Simulation summary

With r²SCAN+rVV10, we obtain for polar orthorhombic (Pca21) ZrO2 with Nd on 6.25% of the cation sites and compensating vacancies on 1.56% of the O sites (zero stress, single Zr30Nd2O63 SQS, homogeneous polarization switching via Pbcm, O ions crossing the cation planes) (remark: 4f levels left out) a volume per cation at the transition state of 33.71 Å³ and a calculated band gap (at the transition state) of 3.74 eV.

Calculations on Sb on Zn's site in ZnInGaO4 (R3m) (ordered model, charge +3, no free-carrier scattering, 1e20 defects/cm³) with HSE06 (partly with r²SCAN force constants) + T-matrix and Boltzmann transport (remark: the same calculation in r2SCAN missed its lab check on dopants that give free carriers; the defect's scattering is probably a little low; the real, disordered material conducts heat much less well) yield an average inverse relaxation time for phonon-defect scattering at 0.5 THz (force-constant change ΔK only) of 0.082 ns⁻¹, an average inverse relaxation time for phonon-defect scattering at 1 THz (force-constant change ΔK only) of 1.4 ns⁻¹, an average inverse relaxation time for phonon-defect scattering at 1.5 THz (force-constant change ΔK only) of 11 ns⁻¹, an average inverse relaxation time for phonon-defect scattering at 2 THz (force-constant change ΔK only) of 67 ns⁻¹, an average inverse relaxation time for phonon-defect scattering at 3 THz (force-constant change ΔK only) of 78 ns⁻¹ and an average inverse relaxation time for phonon-defect scattering at 4 THz (force-constant change ΔK only) of 94 ns⁻¹.